KMo$_{2}$O$_{4}$F$_{5}$ (P2$_{1}$/m), (010) slab | r2SCAN+rVV10 | electron affinity (semilocal DFT) 5.98 eV | E$_{vac}$ − E$_{VBM}$ (semilocal DFT) 9.31 eV
Sn$_{2}$GeF$_{6}$ (P-1), (100) slab | r²SCAN | electron affinity (semilocal DFT) 2.38 eV | E$_{vac}$ − E$_{VBM}$ (semilocal DFT) 6.12 eV